Simulation summary

| Compound | System | Theory | Remark | Result |
|---|---|---|---|---|
| gas-phase dissociation SiMe2(OSiMe3)2⁺ → (CH3)3SiOSi(CH3)OSi(CH3)3 + CH3⁺ | parent molecule: octamethyltrisiloxane | ωB97M-V//ωB97X-D3(BJ) | not checked against measurements | ΔE_diss(0 K) 4.97 eV |
| H-covered Ge(001)-2×1 | reaction SiCl2(g) + H* → SiHCl2* (insertion in a surface bond) at a surface Sn atom next to Ge, 2.56 nm² supercell | ωB97M-V//r2SCAN+rVV10 | not checked against measurements | energy barrier measured from the adsorbed state 0.66 eV; saddle-point energy relative to the separated reactants 0.03 eV; reverse activation energy 2.03 eV |
| I/Al(110) with 8.9 I atoms nm⁻² adsorbed on the originally clean surface | reaction 1/2 I2(g) → I(surface), 0.90 nm² supercell | r2SCAN+rVV10 | this method missed its lab check; a rebuilt layer, which a real surface needn't reach | mean reaction energy between zero coverage and this coverage -1.54 eV; mean differential reaction energy over the coverage step from 6.7 per nm² to this coverage -1.26 eV |
| clean Cu(111) | bis(cyclopentadienyl)ruthenium adsorbed on a full inhibitor layer of butanethiol (bound by BuSH → C4H9S* + ½ H2; 6.1 per nm²), in-plane cell area 1.48 nm², pressure of the gas 10 Pa | transition-state theory on optB88-vdW//r2SCAN+rVV10 | not checked against measurements; with estimated vibrations | log10 θ_mol,eq (fractional, non-reactive) at 250 °C -8.2 |